First-principles data

compound, space group, case, theory, remark, net spin moment of the cell [μB], largest spin moment on one atom [μB]
ReSSe, No. 119, "N substituting for S (NS), site fraction 1/8", DFT-r2SCAN, doubtful, 0.332, 0.051
ZnSiO₃ ilmenite, -, "Rh substituting for Si (RhSi), site fraction 1/8", r²SCAN+D3(BJ)-ATM, -, 1, 0.503